Computed values

SevenNet-l3i5 (machine-learned potential) predicts that a neutral Cu vacancy in orthorhombic RbThCuS$_{3}$ (space group Cmcm) (36-atom cell, from the pure elements) has a formation energy of 0.7 eV.

PBEsol gives a neutral Si-on-Sn antisite defect in trigonal SnSi$_{5}$C$_{6}$ (space group P3m1) (48-atom cell, from the pure elements) a formation energy of -3.3 eV.

LDA predicts that a neutral Al vacancy (site 2 of 2) in InAl2GaS6 (space group R3) (30-atom cell, from the pure elements) has a formation energy of 6.0 eV.

r2SCAN predicts that a neutral O interstitial in rutile-type IrO$_{2}$ (24-atom cell, Ir-rich) has a formation energy of 5.0 eV.

PBE gives the neutral Cu interstitial in orthorhombic ordered Hf$_{0.25}$Zr$_{0.75}$O$_{2}$ (space group Pmm2) (24-atom cell, from the pure elements) a formation energy of 5.3 eV.

PBEsol predicts that a neutral Ge vacancy in zinc-blende SiGe (space group F-43m) (32-atom cell, Si-rich) has a formation energy of 3.7 eV.

PBEsol predicts that a neutral Ge vacancy in tetragonal ordered Ge$_{0.5}$Si$_{0.5}$O$_{2}$ (space group P-42$_{1}$m) (24-atom cell, from the pure elements) has a formation energy of 11.0 eV.

PBE gives a neutral Cd vacancy in zinc-blende CdSe (32-atom cell, Se-rich) a formation energy of 2.1 eV.